## reaction MoO2Br2(g) + 2/3 NH3(g) → Mo(s) + 1/3 N2(g) + O2(g) + 2 HBr(g)
ωB97M(2) with measured sublimation enthalpies results
remark: the same calculation in ωB97M-V missed its lab check
reaction enthalpy at 298 K: 5.26 eV

## reaction IrF6(gas) + 3/2 SiH4(gas) ⟶ Ir(solid) + 3/2 SiF4(gas) + 3 H2(gas)
CCSD(T) with measured sublimation enthalpies results
reaction enthalpy at 298 K: -16.13 eV

## heterogeneous reaction RhH(CO)4(gas) + 2 H2O2(gas) → Rh(solid) + 4 CO2(gas) + 5/2 H2(gas)
ωB97M-V with measured sublimation enthalpies results
remark: this method missed its lab check
reaction enthalpy at 298 K: -8.18 eV

## reaction Ru(MeCp)2(g) + 5 chd(g) → Ru(s) + 5 C6H6(g) + 6 C2H4(g), chd: 1,3-cyclohexadiene
ωB97M-V with measured sublimation enthalpies results
remark: this method missed its lab check
reaction enthalpy at 298 K: 0.13 eV